Simulation summary

We ran rev-vdW-DF2 on Mo((CH3)3CN)(NH2) adsorbed on Mo/N-terminated β-Mo2N(001) (remark: the program warned about an electronic state) and found that its net Bader charge on the adsorbate is -0.58 e, its work function change on adsorption (one adsorbate per 1.08 nm²) is -0.87 eV and its highest harmonic wavenumber of the adsorbate is 3410 cm-1.